DFT-r2SCAN run on am-InGaZnO₄, In atom (neighbours O at 2.13, 2.18, 2.20 and 2.33 Å; nearest metal Zn at 3.07 Å; 2.33 Å from the defect) with the most spin in its sphere at an O vacancy with one H 2.5 Å away (charge 0; as H on metal; the missing O was bonded to 2 In and 2 Zn; the metals nearest to the vacant site are In at 2.3 Å, Zn at 2.4 Å, Zn at 2.4 Å, In at 2.8 Å and Zn at 2.9 Å) (remark: a learned potential made the glass; it may ionize in a larger cell; this form is never the stable one in HSE06) finished: integrated s spin density within the atom's PAW sphere = 0.161 electrons, p spin population ρp inside the atom's PAW sphere = 0.026 electrons, d spin density integrated over the atom's PAW sphere = 0.007 electrons